Task: estimate the r2SCAN, of the electrons alone, at long wavelengths result for titanyl fluoride [P3_121].
Answer: refractive index 1.849 and birefringence 0.176